Simulation summary

When Cd2PI [R3m] ((0001) biaxial strain, ε = -0.75%) is calculated with PBEsol, the ε⊥ (normal to the (0001) plane) is 0.479 %.

We ran PBE+D3(BJ) on 1T-TaSe2 [P-3m1] (-2.25% biaxial strain in the (0001) plane) and found that its ε⊥ (normal to the (0001) plane) is 1.274 %.

When MgScAlO4 [R3m] ((0001) biaxial strain, ε = +0.5%) is calculated with PBE, the ε⊥ (normal to the (0001) plane) is -0.428 %.

We ran PBEsol on ScMg2Se3F [P-6m2] ((0001) biaxial strain, ε = +3%) and found that its ε⊥ (normal to the (0001) plane) is -1.793 %.